DFT-r2SCAN predicts that orthorhombic Co2ZrGe in Pnma has an average volume per atom of 14.4 Å³/atom. HSEsol gives orthorhombic Ba16Ag15SiSb15Te in Amm2 an average volume per atom of 30.9 Å³/atom. r2SCANh predicts that Sr5Cu12MnSi6Se24 in C2 has an average volume per atom of 23.4 Å³/atom. DFT-r2SCAN predicts that rhombohedral ZrTaC2 in R-3m has an average volume per atom of 12.0 Å³/atom. DFT-r2SCAN gives ZrPdP2 in P4/nmm an average volume per atom of 16.0 Å³/atom. DFT-r2SCAN predicts that tetragonal MgAl4SiAs6 in I-42d has an average volume per atom of 23.0 Å³/atom. DFT-r2SCAN predicts that hexagonal La5Ge3C in P63/mcm has an average volume per atom of 27.4 Å³/atom. DFT-r2SCAN gives tetragonal Ba3Ag2Sc2O5Te2 in I4/mmm an average volume per atom of 19.7 Å³/atom. DFT-r2SCAN predicts that cubic HfZr3C3 in Pm-3m has an average volume per atom of 14.6 Å³/atom. DFT-r2SCAN gives monoclinic Fe3GaB in C2/m an average volume per atom of 11.0 Å³/atom. r2SCAN+rVV10 gives Ba6P2S3 in P-3m1 an average volume per atom of 34.4 Å³/atom. DFT-HSE06 gives triclinic Bi2Mg8O11 in P-1 an average volume per atom of 11.2 Å³/atom. DFT-r2SCAN gives tetragonal Hf2ZnGeSi2Se in P4/nmm an average volume per atom of 17.1 Å³/atom. DFT-r2SCAN predicts that monoclinic ZnV7O16 in Pm has an average volume per atom of 11.4 Å³/atom. DFT-r2SCAN gives cubic NiSiP in F-43m an average volume per atom of 13.6 Å³/atom. vdW-DF-cx gives cubic TaSeCl in F-43m an average volume per atom of 21.5 Å³/atom.